DFT results

AcIr2In2 [I4/mmm]; Meep, on r2SCAN+rVV10; wire-grid extinction ratio at 193 nm 22.2 dB; wire-grid transmittance at 193 nm 29 %